Computed values

diamond (carbon), Sb_C center, charge 0, spin 1/2, about C3v symmetry, nucleus: C with 4 C at 1.54 to 1.55 Å, 4.37 Å from the atom with the most spin, mean of 3 alike; HSE06 (remark: the cell is far too small for this state); isotropic ¹³C hyperfine coupling constant 26.8 MHz; b(¹³C) (where A∥ = a + 2b) 0.08 MHz; local spin population from Voronoi analysis 0.005 electrons; Ns↑ − Ns↓ in the atom's PAW sphere 0.003 electrons
4H-silicon carbide, Si_C–As_Si pair, 4H polytype, charge 0, spin 1/2, on the hexagonal site of C and the quasi-cubic site of Si, about Cs symmetry, nucleus: C with 4 Si at 1.87 to 1.90 Å, 3.38 Å from the atom with the most spin; DD-PBE0 on HSE06 geometries (remark: this charge is never the stable one); isotropic ¹³C hyperfine coupling constant 31.3 MHz; b(¹³C) (where A∥ = a + 2b) 0.42 MHz; local spin population from Voronoi analysis 0.008 electrons